Simulation summary

crystal; space group; case; functional; remark; result
a free-standing (210) film of 8 cation layers cut from antipolar orthorhombic (Pbca) HfO2; -; indexed on a 10.0 × 5.2 × 5.0 Å cell, with 3 H2O taken up on each face per 73 Å² cell; r²SCAN on r²SCAN+rVV10 geometries; "not checked against measurements; sensitive to the arrangement of H"; abs. face-to-face vacuum-level offset 0.01 eV
bare Pt(111); -; ordered monolayer of the phosphonic acid C11H23O3P (R-PO(OH)2 → RPO3H* + ½ H2, R = undec-10-enyl), 3.75 molecules per nm², 1 per cell; rev-vdW-DF2; -; "number of gauche defects in the tails 0 per cell; mean number of adsorbate–substrate bonds 2 per molecule; mean O_ads–Pt_surf bond length 2.17 Å"
clean TiN(100) slab; -; intact adsorbed SnCl4, coverage 0.86 × 10¹⁴ cm⁻²; r²SCAN on r²SCAN+rVV10 geometries; -; work function after adsorption 3.85 eV
wurtzite ZnO with gallium substituted on 12.5% of cation sites and a compensating cation-vacancy concentration of 6.25% of cation sites; -; zero pressure, one Zn39Ga6O48 SQS; LDA; not checked against measurements; "static dielectric constant perpendicular to c at fixed strain 9.06; static dielectric constant along c at fixed strain 10.24"
near-interface Si-O bond in monoclinic HfO2(001) on a-SiO2; -; 0.6 Å into the amorphous SiO2 from interface 2, total charge 0, reaction: Si-O + H2 → Si-H + H-O; RPBE; "one path at one site in one model; the bonds that change differ from those named; not checked against measurements"; "initial-state energy relative to the isolated neutral site and gas-phase H2 0.10 eV; ETS − E(site⁰) − E(H2, gas) 3.05 eV; energy change from the isolated neutral site and gaseous H2 to the final state 2.18 eV"
Mn GB diffusion in fcc Cu (along the Σ7 (321)[-111] symmetric tilt GB); -; -; RPBE; the same calculation in r2SCAN missed its lab check; E_segr vs the solute in its ground-state site in bulk Cu (<0 = bound) -0.24 eV
reaction Ni(tmeda)Cl* → Ni(tmeda)* + Cl* on Si-terminated NiSi2(111); -; tmeda: tetramethylethylenediamine; rev-vdW-DF2; this method missed its lab check; Ea from the adsorbed reactant 0.26 eV
heavily zinc-doped GaAlAs2 (P-4m2) with 12.5% gallium-site substitution (1.4×10²¹ cm⁻³); -; ordered alloy supercell, periodic charge-neutral doping, pristine r2SCAN lattice constants, SOC not included; LAK on r²SCAN geometries; not checked against measurements; number of valence-band holes per acceptor 1
atomic I adsorbed on Si-terminated MnP-type RhSi(011) (axes b < a < c) precovered with 4.4 PF3 per nm²; -; 1.58 nm² surface supercell; r²SCAN+rVV10//rev-vdW-DF2; the same calculation in rev-vdW-DF2 missed its lab check on clean surfaces; "binding energy to the surface (negative if bound) -2.33 eV; adsorption energy penalty vs. the clean surface (positive = weaker binding) 0.26 eV"
zinc-blende GaAs; F-43m; Ga_As–N_As, charge -1, spin 1/2, about C1 symmetry, nucleus: As with 4 Ga at 2.46 to 2.51 Å, 3.88 Å from the atom with the most spin; PBEsol on HSE06 geometries; "the isotropic part lacks core polarization; in a test radical the isotropic part was over 25% off the all-electron value"; "A_iso(⁷⁵As) 37.6 MHz; axial component T of the As-75 hyperfine tensor (A∥ = a_iso + 2T) 19.3 MHz"
Si(110) with a full layer of H, one on each top Si atom; -; "etch step (*Si)(*SiH)Si(OH)2 + OH(g) → Si-O-Si, with the radical bridging the two atoms whose bond has parted (OH• breaking the Si-Si chain bond; once the site has reacted with 1 H2O), surface unit cell of 1.25 nm²"; rev-vdW-DF2//r²SCAN+rVV10; not checked against measurements; reaction energy from the separated reactants to the product -2.61 eV
m-Hf0.5Zr0.5O2 (space group P21/c) with substitutional Y at 12.5% of cation sites and F at 6.25% of anion sites; -; zero pressure, one Hf14Zr14Y4O60F4 SQS; HSE06; not checked against measurements; computed energy gap (counting any defect levels) 5.6 eV
Ga vacancy near the SiO2/GaN(1-100) interface; -; in GaN, 3.4 Å from interface 2, bonded to 4 N atoms; r²SCAN; "one site in one model; the defect moves or rebonds away from this site; a broken-symmetry spin state; the same calculation in HSE06 missed its lab check"; "defect effective U parameter centered on charge state +2 -0.21 eV; defect effective U parameter centered on charge state +1 -0.12 eV"
the reaction Cu(P(CH3)3)(acac)* → Cu(P(CH3)3)* + acac* on Al-terminated θ-CuAl2(001) precovered with 16.4 H per nm²; -; 1.83 nm² cell, acac: acetylacetonate; optB88-vdW//rev-vdW-DF2; "the same calculation in rev-vdW-DF2 missed its lab check on clean surfaces' barriers; the surface itself rearranges; the layer rearranges into a higher form than its reference, and a lower one may exist; may include a further rebuilding of the surface; the clean surface's value is doubtful; further bonds break past the saddle"; ΔΔE_TS (covered − clean, each vs. gas phase) 1.77 eV
amorphous InGaZnO4 with 6.9 OH per nm²; -; reaction O-H* + GaCl3 → O-GaCl2* + HCl (first ligand exchange), 1.16 nm² cell; rev-vdW-DF2//r²SCAN+rVV10; "not checked against measurements; includes a rearrangement of the surface; one patch of a glass that a learned potential made"; reactant Ead (negative for exothermic adsorption) -2.01 eV
clean rutile TiO2(110); -; reaction MeOH → OMe* + H* (dissociative adsorption), surface cell area 1.15 nm²; r²SCAN+rVV10; "not checked against measurements; sensitive to the slab's thickness"; "pre-reaction adsorption energy, negative when bound -1.38 eV; reaction energy relative to the separated reactants -1.55 eV"
otherwise uncovered (10-10) surface of GaN; -; "reaction H2(g) + C2H5* → H* + C2H6(g) (exchange with a surface group; the molecule's H atom bonds to the surface group's C atom, and the rest of the molecule stays on the surface) at a surface Ga atom, neighbouring N atom carrying H, lateral cell area 1.32 nm²"; r²SCAN+rVV10; not checked against measurements; "activation barrier relative to the adsorbed state 1.15 eV; transition state energy with respect to the isolated reactants 0.99 eV; reverse barrier from the adsorbed products 1.01 eV; ΔE‡_overall, largest rise from any state to a subsequent one, desorption step included 1.15 eV"
HfZrO4; Pc; W on Hf's site next to interstitial H, net spin 2 μB at charge +1 and 1 μB at charge 0, in a metastable form at charge 0; HISS; -; "ΔQ in the one-dimensional configuration coordinate diagram (+1/0) 3.30 amu^½ Å; peak atomic displacement for the +1/0 charge-state pair 0.22 Å"
amorphous In-Ga-O with In:Ga = 1:2; -; "Ga atom (bonded to 5 O; 3.25 Å from the defect) at interstitial H (charge +1; as a hydroxyl; nearest metals Ga at 2.2 Å, Ga at 2.4 Å, Ga at 2.5 Å, In at 2.9 Å and Ga at 3.3 Å)"; r²SCAN; "not checked against measurements; a learned potential made the glass; without the cell's charged background, about 0.2 eV higher per unit of positive charge; with the core hole its sign may differ"; "ΔEB(Ga 1s, initial state) with respect to the pristine-film Ga average -0.12 eV; initial-state ΔBE(Ga 1s) vs. the same atom without the defect 0.21 eV"
reaction of aqueous OH⁻ with SiH2(NH2)-H (H-rich nitride or polysilazane cluster) that breaks the Si-H bond; -; 3 extra explicit H2O, [etchant] = 1 M, associative pathway; PBE0-D3(BJ)/SMD//B3LYP-D4; "this method missed its lab check; the change with temperature is unreliable"; log10(k_Eyring/s⁻¹) per bond at 80 °C with 1 mol/L etchant 4.8
orthorhombic TiSi2; Cmcm; freestanding NW (wire axis ∥ [100], D = 1.36 nm), 36 atoms per unit cell, composition Ti12Si24, T = 300 K, transport along the wire axis; RPBE on rescaled r²SCAN geometries; "not checked against measurements; functionals differ widely on its moments; its moments gain little, and may vanish with more k-points"; "ballistic conductance 9.12 G₀; specific ballistic conductance Gb/A 0.479 ×10¹⁵ S/m²; specific ballistic conductance (G/A) divided by its bulk value 1.34; fraction of bulk conductivity at the same constant scattering time 0.719; majority-spin ballistic conductance fraction G_maj/(G_maj + G_min) 50 %"
N substituting for O near the a-Al2O3/a-InGa3Zn2O8 interface; -; 0.2 Å deep in the a-InGa3Zn2O8 layer measured from interface 1, bonded to 1 Al, 1 Ga and 1 Zn; HSE06; "one site in one model; the glass itself may hold the carrier; this method missed its lab check; includes rebonding"; "energy of the vertical 0 → -1 charge transition level measured from the valence band edge of amorphous InGa3Zn2O8 3.73 eV; E_relax after vertical transition (0 → -1) 1.29 eV; energy of the vertical -1 → 0 charge transition level measured from the valence band edge of amorphous InGa3Zn2O8 0.91 eV; E_relax after vertical transition (-1 → 0) 1.53 eV; ΔQ = (Σ mi ΔR_i²)^½ between charge states 0 and -1 5.5 amu^½ Å"
α-Ga2O3 (R-3c) with Ta on 1.56% of the Ga sites (6.5×10²⁰ cm⁻³); -; periodic array of neutral dopants, at the undoped r2SCAN lattice, site symmetry 1, no spin-orbit coupling; r²SCAN; "not checked against measurements; another form is close in energy, and other methods may prefer it"; electron–dopant scattering potential (rms matrix element × cell volume) for states 0.59 Å⁻¹ apart and 1.04 eV from the band edge 30 eV Å³
a (111) superlattice of rock-salt MgO and BeO; -; 1 and 1 cation planes in turn, stress-free, space group R3; r²SCAN+rVV10; "not checked against measurements; the rock-salt cell is probably only metastable; the structure is a saddle, not a minimum"; "effective coordination number (ECoN) of Be 3.2; maximum displacement of beryllium atoms from their ideal sites 0.44 Å; maximum displacement of oxygen atoms from their ideal sites 0.19 Å"
zinc-blende AlAs; -; Re_Al; DD-RSH-CAM; -; "r_min(Re–As), charge state q = +2 2.41 Å; Re dopant offset from the lattice site at q = +2 0.07 Å; r_min(Re–As), charge state q = +1 2.41 Å; Re dopant offset from the lattice site at q = +1 0.05 Å; r_min(Re–As), charge state q = 0 2.40 Å; Re dopant offset from the lattice site at q = 0 0.02 Å"
cubic NiAl; Pm-3m; H_Al-derived rearranged defect; LAK + defect scattering theory; "not checked against measurements; a host atom left its site as it relaxed; another form has nearly the same energy"; residual resistivity per atomic percent in the dilute limit 8.94 μΩ cm per at.%
zircon (ZrSiO4); -; La_Zr–V_O, charge +2, spin 1/2, about C1 symmetry, nucleus: La with 7 O at 2.28 to 2.44 Å, part of the defect, 4.85 Å from the atom with the most spin; DD-PBE0 on HSE06 geometries; the defect's images may have set the spin's place; net spin within the atom's Voronoi cell 0.004 electrons
amorphous In-Ga-Zn oxide (In:Ga:Zn = 1:3:6); -; "O atom (bonded to 1 In, 1 Ga and 1 Zn; 2.14 Å from the defect) at interstitial H (charge -1; as a hydroxyl; nearest metals Zn at 2.5 Å, Ga at 2.5 Å, Zn at 2.5 Å, Ga at 2.7 Å and Zn at 3.0 Å)"; LAK on r²SCAN geometries; "such values missed their lab check; a learned potential made the glass; metals trap two of the electrons, and in HSE06 such forms are almost never as stable as charge +1; includes a lasting rearrangement of the glass"; oxygen-17 quadrupolar coupling C_Q 4.10 MHz
SiH3Cl on Ni/Si-terminated NiSi(111) with 2.6 preadsorbed PF3 per nm²; -; 1.16 nm² surface supercell; r²SCAN+rVV10//rev-vdW-DF2; "the same calculation in rev-vdW-DF2 missed its lab check on clean surfaces; an adsorbed state may be short-lived"; "binding energy to the surface (negative if bound) -0.42 eV; adsorption energy penalty vs. the clean surface (positive = weaker binding) -0.05 eV"
SiHCl3(ads) → SiCl3(ads) + H(ads) on Mo3Si(110) (Si termination, N precoverage 11.8 nm⁻²); -; 1.35 nm² surface supercell; harmonic transition-state theory on optB88-vdW//rev-vdW-DF2; "the same calculation in rev-vdW-DF2 missed its lab check on clean surfaces' barriers; the layer has a lower arrangement that the search missed; the surface itself rearranges; counts from the reactant's rearranged layer; may include a further rebuilding of the surface"; log10 of the reactive sticking coefficient at 300 °C, neglecting site blocking by the layer -3.4
amorphous In-Ga-O with In:Ga = 1:5; -; "O atom (bonded to 1 In and 2 Ga; 3.49 Å from the defect) at an O vacancy holding one H (charge -1; as H on metal; the missing O was bonded to 1 In and 2 Ga; nearest metals Ga at 1.6 Å, In at 1.7 Å, Ga at 2.2 Å, Ga at 3.3 Å and In at 3.4 Å)"; LAK on r²SCAN geometries; "such values missed their lab check; a learned potential made the glass; metals trap two of the electrons, and in HSE06 such forms are almost never as stable as charge +1; includes a lasting rearrangement of the glass"; oxygen-17 quadrupolar coupling C_Q -4.71 MHz
Hf(NEtMe)4 adsorbed on bare Si0.5Ge0.5(100), with buckled dimers (p(2×2)); -; molecular adsorbate, areal density 0.41 nm⁻²; rev-vdW-DF2//r²SCAN+rVV10; "the same calculation in r2SCAN+rVV10 missed its lab check; one random arrangement of the alloy"; ΔE_ads (negative means binding) -3.19 eV